r2SCAN run on Co3FeTi12 in C2/m, #12 finished: average bond length from Fe to its 8 closest atoms = 2.574 Å, average bond length from Co to its 8 closest atoms = 2.595 Å